Calculated properties

## Y4S3O4 (space group Amm2, #38), neutral missing Y atom (site 1 of 3), 33-atom cell
DD-r2SCANH results
remark: doubtful: the moment doesn't fit the electron count, so bands are partly filled on this k-mesh
calculated widest DOS gap near the Fermi level E_F: 1.693 eV
calculated energy gap between occupied and unoccupied states: 0.000 eV
total spin moment per cell: 2.25 μB
maximum local spin moment: 0.586 μB

## Ba2CaS3 (space group P-3m1)
HSE06 results
calculated widest DOS gap near the Fermi level E_F: 3.080 eV
calculated energy gap between occupied and unoccupied states: 3.080 eV

## rocksaline MgMoN2, Pd replacing Mg, 1 in 8
LDA (VWN) results
calculated widest DOS gap near the Fermi level E_F: 0.709 eV
calculated energy gap between occupied and unoccupied states: 0.000 eV

## CaAl2O4 (space group P21/m, #11), vanadium replacing Ca, 1 in 4
TASK results
remark: doubtful
calculated widest DOS gap near the Fermi level E_F: 2.564 eV